Relaxed structures from a DFT study of an adatom of Ni on free-standing monolayer WSe2 (2H) under 2% biaxial compression

They can include metastable forms and reference structures, such as a clean host or a free molecule. Learned potentials proposed many of the starting structures, and made any amorphous part.

A slab (NiSe72W36), relaxed in rev-vdW-DF2:
109
Lattice="19.4298 0 0 -9.7149 16.8267 0 0 0 19" pbc="T T F"
Se 3.231 1.866 7.307
Se 6.469 1.871 7.284
Se 9.715 1.871 7.273
Se 12.96 1.871 7.284
Se 16.199 1.866 7.307
Se -1.617 4.663 7.297
Se 1.616 4.663 7.297
Se 4.855 4.667 7.284
Se 8.095 4.674 7.273
Se 11.335 4.674 7.273
Se 14.575 4.667 7.284
Se -3.238 7.476 7.274
Se 0 7.471 7.28
Se 3.238 7.476 7.274
Se 6.478 7.478 7.273
Se 9.715 7.48 7.273
Se 12.952 7.478 7.273
Se -4.859 10.285 7.274
Se -1.62 10.283 7.272
Se 1.62 10.283 7.271
Se 4.859 10.285 7.274
Se 8.101 10.289 7.284
Se 11.329 10.289 7.284
Se -6.485 13.095 7.297
Se -3.245 13.091 7.28
Se 0 13.088 7.271
Se 3.245 13.091 7.28
Se 6.485 13.095 7.297
Se 9.715 13.096 7.307
Se -4.869 15.895 7.297
Se -1.622 15.893 7.274
Se 1.621 15.893 7.273
Se 4.868 15.895 7.297
Se 0 1.845 7.36
Se -8.117 15.904 7.36
Se 8.117 15.904 7.36
W 3.254 0.013 9.025
W 6.484 0.001 8.988
W 9.715 0 8.978
W 12.945 0.001 8.988
W 16.175 0.013 9.025
W 1.638 2.812 9.025
W 4.858 2.805 9.002
W 8.097 2.806 8.981
W 11.332 2.806 8.981
W 14.572 2.805 9.002
W 17.792 2.812 9.025
W -3.243 5.615 8.988
W 0 5.611 8.999
W 3.242 5.616 8.988
W 6.478 5.61 8.981
W 9.715 5.609 8.978
W 12.951 5.609 8.981
W -4.857 8.413 8.978
W -1.62 8.415 8.98
W 1.62 8.415 8.98
W 4.857 8.414 8.978
W 8.096 8.412 8.981
W 11.333 8.412 8.981
W -6.473 11.211 8.988
W -3.238 11.217 8.98
W 0 11.218 8.977
W 3.237 11.217 8.98
W 6.473 11.211 8.988
W 9.715 11.217 9.002
W -4.856 14.021 8.999
W -1.618 14.022 8.98
W 1.617 14.022 8.98
W 4.856 14.021 8.998
W 8.099 14.003 9.025
W 11.331 14.003 9.026
W 0 0 9.083
Se 3.253 1.879 10.731
Se 6.488 1.871 10.695
Se 9.715 1.869 10.686
Se 12.941 1.871 10.695
Se 16.176 1.879 10.731
Se -1.633 4.704 10.708
Se 1.633 4.704 10.708
Se 4.864 4.684 10.695
Se 8.098 4.676 10.686
Se 11.331 4.676 10.686
Se 14.565 4.684 10.695
Se -3.241 7.488 10.689
Se 0 7.49 10.691
Se 3.241 7.488 10.689
Se 6.476 7.479 10.686
Se 9.715 7.476 10.686
Se 12.954 7.479 10.686
Se -4.851 10.277 10.689
Se -1.617 10.284 10.685
Se 1.617 10.284 10.685
Se 4.851 10.277 10.688
Se 8.091 10.272 10.695
Se 11.339 10.272 10.695
Se -6.458 13.06 10.709
Se -3.228 13.082 10.691
Se 0 13.085 10.685
Se 3.228 13.082 10.691
Se 6.458 13.06 10.708
Se 9.715 13.07 10.731
Se -4.825 15.889 10.708
Se -1.61 15.89 10.689
Se 1.61 15.89 10.688
Se 4.824 15.889 10.708
Se 0 2.006 10.793
Se -7.978 15.824 10.792
Se 7.977 15.824 10.792
Ni -0.001 0 11.729
